First-principles data

Rb2NpO4 [I4/mmm] was studied in DFT (r2SCAN), where its bulk modulus equals 58 GPa. KCo4Si8 [P-3m1, trigonal] was studied in DFT (r2SCAN), where its density equals 4.21 g/cm³, its energy above competing phases equals 73 meV/atom, its cohesive energy equals 4.69 eV/atom and its states at Fermi level equals 0.32 per eV per atom. CaAlB3O7 [Cmme, orthorhombic] was studied in hybrid DFT (HSE06), where its formation energy equals -2.85 eV/atom. The (20-21) surface of hexagonal CoNiP [P-62m] (no spin) was studied in DFT (r2SCAN), where its work function equals 4.69 eV. Cs3Be2AsS2 [C2/m, monoclinic] was studied in HSEsol, where its calculated band gap equals 2.08 eV. Within r2SCAN+U, the (100) surface of Cr5O12 [Pbcn] (on: cation) is found to have an adsorption energy of H2O on a metal or metalloid ion of -1.17 eV, an adsorption energy of NH3 on a metal or metalloid ion of -1.69 eV and an adsorption energy of H2O on a metal or metalloid ion less that of NH3 of 0.52 eV. Within DFT (r2SCAN), Li11Ga4C24 [P-3m1] is found to have a magnetic moment of 0.00 μB/atom. Within DFT (r2SCAN), Sr3PbN [Pm-3m] is found to have a largest atomic moment of 0.24 μB, a magnetisation of 0.04 T, a size of the spin polarisation at Fermi level of 44 % and a lead of parallel spins over the best other order of 7 meV per magnetic atom. Co2SnAs(011) surface [P21/c, monoclinic] was studied in r2SCAN+rVV10, where its surface energy equals 1.48 J/m2. Within hybrid DFT (HSE06), Li2ScHfN3 [R3m, rhombohedral] is found to have a calculated least direct gap of 3.26 eV and a calculated band gap with spin-orbit coupling of 2.40 eV. Ag3SbSe2S2(110) surface [C2, monoclinic] was studied in r2SCAN+rVV10, where its surface energy equals 0.38 J/m2. strontium hexaaluminate [P63/mmc, hexagonal] was studied in DFT (r2SCAN), where its density equals 4.03 g/cm³, its energy above competing phases equals -5 meV/atom and its cohesive energy equals 6.41 eV/atom. CaY2O4 [Fd-3m] was studied in DFT (r2SCAN), where its formation energy equals -3.63 eV/atom. L21 Ru2TaGa was studied in r2SCAN+rVV10, where its density equals 13.03 g/cm³, its energy above competing phases equals -170 meV/atom and its cohesive energy equals 6.85 eV/atom. Ca3Ag8BeV16O48(011) surface [P1, triclinic] was studied in DFT (PBEsol), where its surface energy equals 0.45 J/m2. Within r2SCAN+rVV10, OsPt3Sb3As3Te2 [P21] is found to have a density of 10.79 g/cm³, an energy above competing phases of 49 meV/atom and a cohesive energy of 4.52 eV/atom.